First-principles data

orthorhombic Si2CN4 (silicon carbodiimide nitride) [Aea2, orthorhombic], In_Si by DD-RSH-CAM -> shortest In–N bond length, q = -3 2.29 angstrom, In displacement from the ideal lattice site, charge state -3 0.93 angstrom